Calculated properties

| compound | space group | case | functional | average volume per atom [Å3/atom] |
|---|---|---|---|---|
| PtSiS | Pca21 | at 10 GPa | PBEsol | 15 |